Computed values

Crystal  System  Functional  Remark  dTS(Rh-C), breaking bond [angstrom]  Q_ads^TS (Bader, net) [e]  ZPE(TS) − ZPE(reactant state) [eV]
the reaction Rh(C2H4)2(Cp)* → Rh(C2H4)2* + (Cp)* on Rh(211) precovered with 1.7 (Cp) per nm²  1.78 nm² cell  rev-vdW-DF2  the saddle has no imaginary mode on a rigid slab; the search may have missed a lower arrangement of the layer; the saddle is mainly another motion than the bond's breaking  2.22  -0.35  -0.01